Calculations on an O atom (bonded to 1 In, 1 Ga and 2 Zn at 1.87 to 2.15 Å) in amorphous InGaZnO4 (defect-free, quenched sample 3) with r²SCAN (remark: such values missed their lab check; a learned potential made the glass) yield a ¹⁷O quadrupole coupling constant (C_Q) of -1.55 MHz and an asymmetry parameter of the nuclear quadrupole interaction of 0.57.